First-principles data

Q: What does PBEsol give for D022 tantalum trialuminide [I4/mmm] (-1% (100) biaxial strain)?
A: The density of states within about 0.2 eV of the Fermi level is 0.165 states/eV per atom, the mean Fermi velocity is 3.286 10⁵ m/s, the energy relative to the unstrained cell is 2.874 meV/atom and the mean in-plane stress, positive in tension is -2.991 GPa.

Q: What does HISS give for V2WMoSi4 [Pmm2] (remark: doubtful: it relaxed to a cell whose proportions differ from the given one's by over 8%)?
A: The volume is 14 Å³/atom.

Task: estimate the r2SCAN result for BaB₂SiO₆ [R3̄].
Answer: lowest optical phonon at the zone centre (negative if imaginary) 119.8 cm⁻¹, mean lattice thermal conductivity at 300 K 7.916 W/(m K), lattice thermal conductivity across the c axis at 300 K 10.39 W/(m K), lattice thermal conductivity along the c axis at 300 K 2.972 W/(m K) and mean lattice thermal conductivity at 300 K with a single isotope of each element 7.985 W/(m K)

Task: estimate the MACE-MPA-0 (machine-learned potential) result for Co₂HfGa [P4/mmm] (-3% (001) biaxial strain).
Answer: lowest optical phonon at the zone centre (negative if imaginary) 105.5 cm⁻¹